Computed values

[PBE] In2Al2S5O (C2), -2% uniaxial strain along [100]: hole effective mass (harmonic mean over directions) = 0.520 m0